Calculated properties

compound, system, functional, remark, quadrupole coupling C_Q of ⁶⁷Zn [MHz]
amorphous In-Zn oxide (In:Zn = 1:5), "Zn atom (bonded to 4 O; to 5 O without the defect; 2.34 Å from the defect) at an O vacancy holding one H (charge +1; as H on metal; the missing O was bonded to 2 In and 2 Zn; nearest metals Zn at 2.0 Å, In at 2.2 Å, Zn at 2.3 Å, In at 2.4 Å and In at 2.8 Å)", LAK on r²SCAN geometries, such values missed their lab check; a learned potential made the glass, 16.2
amorphous Ga-Zn mixed oxide with a molar Ga-to-Zn ratio of 1:2, "Zn atom (bonded to 4 O; 3.30 Å from the defect) at interstitial H (charge -1; as a hydroxyl; nearest metals Ga at 2.4 Å, Ga at 2.5 Å, Zn at 2.8 Å, Ga at 2.8 Å and Zn at 3.3 Å)", LAK on r²SCAN geometries, "such values missed their lab check; a learned potential made the glass; it may ionize in a larger cell; metals trap two of the electrons, and in HSE06 such forms are almost never as stable as charge +1; includes a lasting rearrangement of the glass", 23.6